Computed values

formula, space group, case, functional, remark, result
tetragonal La2YRh4Ge3 (lanthanum yttrium rhodium germanide), P-4m2, -, r2SCAN, -, ⟨ε_2^inter⟩ (800–2500 nm) 29
rhombohedral Tl2CaGeCl6, R-3, -, r2SCAN+rVV10, -, atomic volume 28 Å3/atom
rhombohedral Cs6SI4, R-3c, -, r2SCAN+rVV10, -, modulus of the sulfur nuclear quadrupole coupling e²Qq/h 0.116 MHz; highest pure quadrupole resonance frequency of sulfur 0.058 MHz
hexagonal YMg2Al6 intermetallic, P6/mmm, -, r2SCAN, -, imaginary part of the interband dielectric function at 3 eV 15; imaginary part of the interband dielectric function at 5 eV 3.7
AgPb2Br5, C2/c, -, r2SCAN+rVV10, -, electron density-of-states effective mass 2.4 m₀; effective density of states in the conduction band at room temperature 9.3e+19 cm^-3; energy separation between the two lowest conduction bands 0.00 eV; hole effective mass 1.0 m₀; hole DOS effective mass 2.0 m₀; N_V (300 K) 7.2e+19 cm^-3
K2CeNp2S6, C2/m, 237Np Mössbauer spectrum, r2SCAN+rVV10, -, isomer shift at Np nuclei (NpAl2 standard) 14 mm/s
triclinic C7H7NS4W, P-1, -, r2SCAN+rVV10, -, cohesive energy with SOC 4.89 eV per atom
Ag5ZnIn, P4/mmm, -, r2SCAN, "metallic, and in good metals electrons carry most of the heat", bulk-to-shear modulus ratio 4.87; longitudinal acoustic velocity 3.45 km s⁻¹; transverse elastic wave velocity v_t 1.39 km s⁻¹; average acoustic velocity 1.57 km s⁻¹; Debye characteristic temperature 177 K; amorphous limit of the lattice thermal conductivity 0.50 W/m-K
orthorhombic Mg5TaIr6 intermetallic, Immm, -, r2SCAN, -, per-atom electron population of the occupied Ta(5d) states 3.9; normalized first moment of the occupied Ta 5d projected density of states about E_F -3.66 eV; per-atom electron population of the occupied Ir(5d) states 8.4; normalized first moment of the occupied Ir 5d projected density of states about E_F -2.47 eV
FrBa2Ni2F9, R3m, -, r2SCAN+U, -, formation energy -3.2 eV per atom
monoclinic Nb9MoO25 (niobium molybdenum oxide), C2, -, r2SCAN+U, -, average net Bader charge per Nb atom 2.87 e; average net Bader charge per Mo atom 2.81 e; average net Bader charge per O atom -1.14 e
BaPdWO6, P312, -, r2SCAN, -, electron effective mass m* 3.00 m₀